Computed values

Sc4Ni3Ga [R-3m], (01-18)-oriented surface, treated as non-magnetic by r2SCAN -> work function 3.6 eV
Sc3TaN4 [P6_3/mmc], (10-12)-oriented surface by r2SCAN -> work function 3.1 eV
VPt8 [I4/mmm], (110)-oriented surface by r2SCAN -> work function 5.4 eV
Pd7InAs2 [I4/mmm], (103)-oriented surface by r²SCAN+rVV10 -> work function 4.5 eV
Nb4CrSi3 [I4/mcm], (211)-oriented surface by r2SCAN -> work function 3.7 eV
VFe3Si2 [C2/m], (101)-oriented surface by r2SCAN -> work function 4.6 eV
Hg8In [I4/mmm], (100)-oriented surface by r²SCAN+rVV10 -> work function 4.5 eV
Th5CoSb3 [P6_3/mcm], (10-10)-oriented surface by r²SCAN+rVV10 -> work function 3.8 eV
SnSe3 [P21/m], (10-1) surface by r²SCAN+rVV10 -> work function 4.2 eV
ZnSc6S4 [Cmcm], (130)-oriented surface by r2SCAN -> work function 3.1 eV
NbN [P-62m], (10-11)-oriented surface by r2SCAN -> work function 3.9 eV [experiment: NbN (phase not stated): work function = 3.92 eV]
Fe6BC [Pmc2_1], (210)-oriented surface by r2SCAN -> work function 4.4 eV
Sc6O [P-31m], (0001)-oriented surface by r2SCAN -> work function 3.8 eV
ScNiSn [Pnma], (101)-oriented surface, treated as non-magnetic by r2SCAN -> work function 3.7 eV
YRh5 [P6/mmm], (21-30)-oriented surface by r2SCAN -> work function 4.1 eV
Sc2Zr2Co2In5 [P2/m], (001)-oriented surface by r2SCAN -> work function 4.0 eV
HoPt4 [Imma], (121)-oriented surface by r2SCAN -> work function 4.6 eV
Ta3N [P6322], (10-10) surface by r2SCAN -> work function 3.5 eV
Co7Ni2 [P-31m], (10-10)-oriented surface by r2SCAN -> work function 4.5 eV
Zr4PbC3 [R-3m], (01-18)-oriented surface by r2SCAN -> work function 3.5 eV
VRh4Pt4 [I4/mmm], (211)-oriented surface by r2SCAN -> work function 4.8 eV
Y3ZrPd12 [P4/mmm], (112)-oriented surface by r2SCAN -> work function 4.0 eV
MnFeGa [Pnma], (201)-oriented surface by r2SCAN -> work function 4.1 eV
V2AlB6 [P6/mmm], (0001) surface by r2SCAN -> work function 4.2 eV
ordered Hf0.8Ti0.2C [I4/m], (310)-oriented surface by r2SCAN -> work function 4.2 eV
PrCu4Al [Cmmm], (221)-oriented surface by r2SCAN -> work function 3.6 eV
BaRh2Si9 [C2/c], (010)-oriented surface by r2SCAN -> work function 4.4 eV
Hf2Ta2Rh [I4/mmm], (105)-oriented surface by r2SCAN -> work function 4.5 eV
ScGe2 [Cmcm], (101) surface by r2SCAN -> work function 4.0 eV
full-Heusler Rh2MnSn, (110)-oriented surface by r2SCAN -> work function 4.6 eV
TiHg [P4/mmm], (110)-oriented surface by r2SCAN -> work function 4.1 eV
Zr5AlSn2 [I4/mcm], (112)-oriented surface by r2SCAN -> work function 4.0 eV